1. gas-phase dissociation SiCl(OMe)⁺ → Si(OMe) + Cl⁺: ωB97M-V//ωB97X-D3(BJ) (remark: not checked against measurements) ΔE_diss(0 K) 8.58 eV
2. gas-phase dissociation MoO2Cl(NMe2)⁻ → MoOCl(NMe2) + O⁻: ωB97M-V//ωB97X-D3(BJ) (remark: not checked against measurements; a ground state's spin is unsure) ΔE_diss(0 K) 6.61 eV
3. gas-phase dissociation PtMe2(cod)⁻ → PtMe(cod)⁻ (rearranged) + CH3, cod: 1,5-cyclooctadiene: ωB97M-V//ωB97X-D3(BJ) (remark: not checked against measurements; more diffuse functions might bind the anion more; the ion is at best metastable; a dipole-bound anion wouldn't show in this basis) ΔE_diss(0 K) 1.67 eV
4. dissociation of CCl3I⁻ into CCl2I⁻ and Cl in the gas phase: ωB97M-V//ωB97X-D3(BJ) (remark: not checked against measurements) ΔE_diss(0 K) 2.48 eV